r2SCAN+rVV10 predicts that Bi2SbS4Cl (C2/m, monoclinic) has a m_e* of 0.17 m0.
r2SCAN+rVV10 gives LiAgH2F8 (P-1) a m_e* of 7.70 m0.
r2SCAN+rVV10 gives HgSnS (P3m1) a m_e* of 0.27 m0.
r2SCAN meta-GGA predicts that KMnO4 (Pnma) has a m_e* of 7.60 m0.
r2SCAN+U gives Pb2CeFeO6 (R3) a m_e* of 4.30 m0.
r2SCAN meta-GGA gives Cu2ZnSiTeS3 (Cm, monoclinic) a m_e* of 0.26 m0.
r2SCAN+rVV10 predicts that K3TaTe3S (R3m, rhombohedral) has a m_e* of 1.20 m0.
r2SCAN meta-GGA predicts that LaBiO2Cl2 (P4mm, tetragonal) has a m_e* of 0.35 m0.
r2SCAN meta-GGA predicts that LiSiS2 (P2/m, monoclinic) has a m_e* of 0.40 m0.
r2SCAN+rVV10 predicts that BaCaAg2As2 (P-3m1, trigonal) has a m_e* of 0.34 m0.
r2SCAN+U gives YCrW2O8 (P2/c, monoclinic) a m_e* of 1.50 m0.
r2SCAN+rVV10 gives K2CdBr3Cl (Immm, orthorhombic) a m_e* of 0.48 m0.
r2SCAN meta-GGA predicts that krauskopfite (BaSi2O4(OH)2·2H2O) has a m_e* of 0.48 m0.
r2SCAN meta-GGA gives LaMg2CrH8 (P-3m1) a m_e* of 1.40 m0.
r2SCAN meta-GGA predicts that BaWN3 (P1) has a m_e* of 0.93 m0.
r2SCAN+rVV10 predicts that K2AmCl8 (C2/m, monoclinic) has a m_e* of 46.00 m0.